Computed values

DFT-HSE06 predicts that a fluorine substitutional on oxygen (FO) (2-fold site) in GdSeO3Cl (Pnma, no. 62) (1 out of 12) has a ΔE_sub of -0.23 eV.
PET-OMAD-S (machine-learned potential) predicts that a calcium substitutional on strontium (CaSr) in Sr2Zn7Al (C222, no. 21) (1 out of 6) has a ΔE_sub of -0.03 eV.
DFT-PBEsol gives a cadmium substitutional on indium (CdIn) (next to 2 In and 8 Sb) in In6AsSb5 (P4mm, no. 99) (1 out of 12) a ΔE_sub of -0.03 eV.
DFT-PBEsol predicts that a calcium substitutional on yttrium (CaY) in YGaAl6N8 (P-42m, no. 111) (1 out of 4) has a ΔE_sub of 2.75 eV.
DFT-PBEsol gives a cobalt substitutional on rhodium (CoRh) in NaRhSe2 (R-3m, no. 166) (1 out of 7) a ΔE_sub of 0.39 eV.
DFT-HSE06 gives a gallium substitutional on aluminum (GaAl) (next to 6 Al, 4 Ni and 4 Ru) in RuRhNiAl3 (P4mm, no. 99) (1 out of 12) a ΔE_sub of 0.68 eV.
DFT (LDA) predicts that a sulfur substitutional on arsenic (SAs) (site 4 of 4) in GaAl4PAs4 (P1, no. 1) (1 out of 12) (remark: doubtful: it includes the strain energy of another functional's geometry) has a ΔE_sub of -0.11 eV.
TM gives Nb substituting for Si in B20 CoSi (P213) (1 in 16) (remark: doubtful: it includes the strain energy of another functional's geometry) a ΔE_sub of 2.01 eV.
PET-OMat-S (machine-learned potential) gives an iridium substitutional on cobalt (IrCo) in TaNbCo (Fmmm, no. 69) (1 out of 12) a ΔE_sub of -0.53 eV.
DFT-HSE06 predicts that an aluminum substitutional on silicon (AlSi) in β-ZrSi (Cmcm, no. 63) (1 out of 12) has a ΔE_sub of 0.65 eV.
DFT-PBEsol predicts that a molybdenum substitutional on iron (MoFe) (site 1 of 3) in Fe3Co5 (P4mm, no. 99) (1 out of 12) has a ΔE_sub of 0.75 eV.
DFT-r2SCAN gives Hg substituting for Au in L10 AuCu (P4/mmm) (1 in 16) (remark: doubtful: two programs disagree under PBEsol) a ΔE_sub of 0.55 eV.
vdW-DF3-opt2 predicts that a tungsten substitutional on zirconium (WZr) (next to 4 Au, 4 In and 4 Zr) in Zr3Au2In (P4/mmm, no. 123) (1 out of 12) (remark: doubtful: it includes the strain energy of another functional's geometry) has a ΔE_sub of 2.18 eV.
DFT-HSE06 gives a copper substitutional on tantalum (CuTa) in double perovskite Sr2AlTaO6 (Fm-3m, no. 225) (1 out of 4) a ΔE_sub of 13.93 eV.
WC gives an indium substitutional on zinc (InZn) (site 3 of 4) in Cd4Zn4S7Se (P3m1, no. 156) (1 out of 12) (remark: doubtful: it includes the strain energy of another functional's geometry) a ΔE_sub of 1.23 eV.
MACE-MPA-0 (machine-learned potential) predicts that a B-for-Cu substitution in chalcopyrite copper aluminium diselenide (I4̄2d, #122) (1/8 substitution) has a ΔE_sub of 3.33 eV.
r2SCAN+D3(BJ)-ATM predicts that a zinc substitutional on gallium (ZnGa) in chalcopyrite AgGaSe2 (1 out of 10) has a ΔE_sub of 0.70 eV.
DFT (LDA) gives a lead substitutional on tin (PbSn) in TaSn2 (P3212, no. 153) (1 out of 18) (remark: doubtful: it includes the strain energy of another functional's geometry) a ΔE_sub of 0.87 eV.
WC predicts that a silicon substitutional on indium (SiIn) in InGa3P3Sb (Pm, no. 6) (1 out of 4) (remark: doubtful: it includes the strain energy of another functional's geometry) has a ΔE_sub of 0.36 eV.
DFT-PBEsol gives a mercury substitutional on cadmium (HgCd) in Cu2CdSiS2Se2 (C2, no. 5) (1 out of 4) a ΔE_sub of 0.77 eV.
DFT-HSE06 predicts that an iodine substitutional on sulfur (IS) (site 3 of 8) in ordered Cd0.625Hg0.375S (P3m1, no. 156) (1 out of 24) (remark: doubtful: it includes the strain energy of another functional's geometry) has a ΔE_sub of 0.84 eV.
DFT-HSE06 predicts that a manganese substitutional on titanium (MnTi) in Ti2In5 (P4/mbm, no. 127) (1 out of 8) (remark: doubtful: the cells may be in different spin or electronic states, so their differences needn't come from the stated change) has a ΔE_sub of -0.29 eV.
SevenNet-0 (machine-learned potential) gives a sulfur substitutional on arsenic (SAs) (next to 3 Al and 1 In) in In2Al4As3Sb3 (P1, no. 1) (1 out of 6) a ΔE_sub of -0.34 eV.
DFT-r2SCAN gives a platinum substitutional on silver (PtAg) (next to 12 Ag) in Ag2Al (P4/nmm, no. 129) (1 out of 16) a ΔE_sub of -0.20 eV.
r2SCAN+SOC predicts that As substituting for Si in Pt3Si (C2/m) (1 in 8) (remark: doubtful: it includes the strain energy of another functional's geometry) has a ΔE_sub of 1.82 eV.
DFT-PBEsol gives a silver substitutional on zinc (AgZn) in Pt2ZnGa2 (P-3m1, no. 164) (1 out of 6) a ΔE_sub of 1.06 eV.
GAM gives an oxygen substitutional on carbon (OC) (next to 3 Hf and 3 Zr) in Hf3ZrC2N2 (R3m, no. 160) (1 out of 8) a ΔE_sub of -3.13 eV.
r2SCAN+rVV10 predicts that Sn substituting for Si in stannite Cu2ZnSiTe4 (I-42m) (1 in 4) has a ΔE_sub of -0.23 eV.
DFT-r2SCAN predicts that In substituting for Sn (site 2 of 2) in HgZnSn2Sb4 (I-4) (1 in 8) has a ΔE_sub of -0.21 eV.
MACE-MPA-0 (machine-learned potential) predicts that an indium substitutional on aluminum (InAl) (10-fold site) in NiAl2 (I4/mmm, no. 139) (1 out of 20) has a ΔE_sub of 0.75 eV.
DFT (LDA) gives a bromine substitutional on selenium (BrSe) (site 4 of 6) in BiSb3Se6 (P21/m, no. 11) (1 out of 24) (remark: doubtful: it includes the strain energy of another functional's geometry) a ΔE_sub of -0.41 eV.
optPBE-vdW gives Te substituting for S (4-fold site) in MgV4S8 (F-43m) (1 in 32) (remark: doubtful: it includes the strain energy of another functional's geometry) a ΔE_sub of 1.63 eV.